(110)-oriented tetragonal ordered Mg$_{0.2}$Zn$_{0.8}$Pt surface in P4/mmm, film thickness 8.1 Å | DFT (PBEsol) | surface energy 1.84 J/m²
(100)-oriented tetragonal GeMg$_{2}$PtSr surface in I4mm, film thickness 8.8 Å | r²SCAN+SOC (remark: doubtful: it includes the strain energy of another functional's geometry) | surface energy 1.05 J/m²